1. bare Pt(111), one impact of a neutral 6.8 eV Xe atom, incident at 30° from the normal, on a line that passes 2.00 Å from Pt at the top and 1.15 Å from Pt at the top, slab at 0 K, depths below the host's highest atom, negative above it: r2SCAN molecular dynamics (remark: one trajectory, not a mean) potential energy change ΔV at 1.3 fs along the trajectory -0.06 eV, potential energy change ΔV at 24 fs along the trajectory -0.11 eV, potential energy change ΔV at 44.4 fs along the trajectory -0.11 eV, potential energy change ΔV at 64.9 fs along the trajectory 0.16 eV, potential energy change ΔV at 86.4 fs along the trajectory 1.42 eV, potential energy change ΔV at 118.7 fs along the trajectory 3.64 eV
2. initially clean asymmetric-dimer Si(100)-p(2×2) with F added to a coverage of 10.2 × 10¹⁴ atoms/cm², recoil ejection of SiF2 from the surface, T = 0 K, supercell area 1.18 nm², one trajectory following a 5.413 eV outward normal recoil of the whole SiF$_2$ species, with its Si atom 1.49 Å deeper than the topmost atom and 2 Si–Si bonds to the surface: r2SCAN molecular dynamics potential energy change ΔV at 244.73 fs along the trajectory 3.90 eV